c-Zr3N4 (No. 220) by a model fitted to full electron-phonon transport (PBEsol, on bands fitted to HSE06's, with spin-orbit coupling) -> (S²σ)_max for electrons 25 μW/(cm K²)
chalcopyrite BeSnP2, carriers: electrons by a model fitted to full electron-phonon transport (PBEsol, on bands fitted to HSE06's, with spin-orbit coupling) -> (S²σ)_max for electrons 24 μW/(cm K²)